HSE06-D3(BJ)//r2SCAN+rVV10 run on (101) face of α-cristobalite (SiO₂) bearing 4.9 single silanols (≡Si–OH) per square nanometre, reaction La-O-H* + Zr(NMe2)4 → La-O-Zr(NMe2)3* + HNMe2 (next cycle's ligand exchange; following O-H* + LaCp3 → O-La(C5H5)2* + CpH and then O-La(C5H5)2* + H2O → O-La(C5H5)(OH)* + CpH and then O-La(C5H5)(OH)* + H2O → O-La(OH)2* + CpH; the grafted La is bonded to two O and two OH of the surface), 1.63 nm² supercell (remark: the starting surface has a lower form) finished: lowest unoccupied energy level of the product slab with respect to vacuum, without any gaseous by-product = -0.94 eV